Calculated properties

intermetallic Sc₄CuGa₃ (#166)
functional: r2SCAN
reflectance (450 nm): 49 %
reflectance (550 nm): 53 %
reflectance (633 nm): 54 %
reflectance (650 nm): 53 %

Ho₅Si₃C (#193)
functional: r2SCAN
reflectance (450 nm): 43 %
reflectance (550 nm): 46 %
reflectance (633 nm): 42 %
reflectance (650 nm): 41 %

intermetallic Ho₃Pd₂Ga₉ (#71)
functional: r2SCAN
reflectance (450 nm): 58 %
reflectance (550 nm): 61 %
reflectance (633 nm): 63 %
reflectance (650 nm): 63 %

DyCuPb (P63mc)
functional: r2SCAN
reflectance (450 nm): 50 %
reflectance (550 nm): 56 %
reflectance (633 nm): 59 %
reflectance (650 nm): 59 %

Ti2NbCu2Zn5 (P4/mbm)
functional: r2SCAN
reflectance (450 nm): 53 %
reflectance (550 nm): 56 %
reflectance (633 nm): 60 %
reflectance (650 nm): 60 %

intermetallic Zr₂CuAg (#99)
functional: r2SCAN
reflectance (450 nm): 63 %
reflectance (550 nm): 55 %
reflectance (633 nm): 55 %
reflectance (650 nm): 55 %

Mg5PdPt4 (P4/mmm)
functional: r2SCAN
reflectance (450 nm): 61 %
reflectance (550 nm): 61 %
reflectance (633 nm): 67 %
reflectance (650 nm): 67 %

hafnium copper carbide Hf₄CuC₂ (#63)
functional: r2SCAN
reflectance (450 nm): 38 %
reflectance (550 nm): 40 %
reflectance (633 nm): 46 %
reflectance (650 nm): 48 %

CaIr3Si7 (R-3c)
functional: r2SCAN
reflectance (450 nm): 43 %
reflectance (550 nm): 42 %
reflectance (633 nm): 43 %
reflectance (650 nm): 43 %

PrRh3B2 (P6/mmm)
functional: r2SCAN
reflectance (450 nm): 45 %
reflectance (550 nm): 50 %
reflectance (633 nm): 58 %
reflectance (650 nm): 59 %

ordered Hf₀.₅Ti₀.₅Mn (#225)
functional: r2SCAN
reflectance (450 nm): 39 %
reflectance (550 nm): 37 %
reflectance (633 nm): 34 %
reflectance (650 nm): 35 %

rhombohedral Ni₃Se₂
functional: r2SCAN
reflectance (450 nm): 51 %
reflectance (550 nm): 60 %
reflectance (633 nm): 63 %
reflectance (650 nm): 63 %

calcium rhodium phosphide CaRh₆P₄ (#187)
functional: r2SCAN
reflectance (450 nm): 52 %
reflectance (550 nm): 49 %
reflectance (633 nm): 50 %
reflectance (650 nm): 51 %

intermetallic TaZnGa₂ (#123)
functional: r2SCAN
reflectance (450 nm): 43 %
reflectance (550 nm): 48 %
reflectance (633 nm): 56 %
reflectance (650 nm): 58 %

intermetallic SrBe₁₃ (#226)
functional: r2SCAN
reflectance (450 nm): 47 %
reflectance (550 nm): 55 %
reflectance (633 nm): 54 %
reflectance (650 nm): 54 %

intermetallic LiPd₂In (#139)
functional: r2SCAN
reflectance (450 nm): 53 %
reflectance (550 nm): 60 %
reflectance (633 nm): 67 %
reflectance (650 nm): 69 %

HoNiGe (Pnma)
functional: r2SCAN
reflectance (450 nm): 40 %
reflectance (550 nm): 43 %
reflectance (633 nm): 47 %
reflectance (650 nm): 48 %

intermetallic Zr₂NiGa₈ (#123)
functional: r2SCAN
reflectance (450 nm): 56 %
reflectance (550 nm): 56 %
reflectance (633 nm): 56 %
reflectance (650 nm): 57 %

terbium nickel silicide Tb₂Ni₃Si₅ (#72)
functional: r2SCAN
reflectance (450 nm): 48 %
reflectance (550 nm): 48 %
reflectance (633 nm): 49 %
reflectance (650 nm): 49 %

NiGaSn (F-43m)
functional: r2SCAN
reflectance (450 nm): 69 %
reflectance (550 nm): 59 %
reflectance (633 nm): 42 %
reflectance (650 nm): 40 %

strontium palladium silicide SrPd₆Si₄ (#187)
functional: r2SCAN
reflectance (450 nm): 43 %
reflectance (550 nm): 46 %
reflectance (633 nm): 51 %
reflectance (650 nm): 53 %

Ba2RhAuGe (P4/nmm)
functional: r2SCAN
reflectance (450 nm): 39 %
reflectance (550 nm): 41 %
reflectance (633 nm): 48 %
reflectance (650 nm): 50 %

LaAgZnAl (F-43m)
functional: r2SCAN
reflectance (450 nm): 51 %
reflectance (550 nm): 59 %
reflectance (633 nm): 69 %
reflectance (650 nm): 69 %

Sc4PdAg2Ga (R-3m)
functional: r2SCAN
reflectance (450 nm): 40 %
reflectance (550 nm): 41 %
reflectance (633 nm): 43 %
reflectance (650 nm): 44 %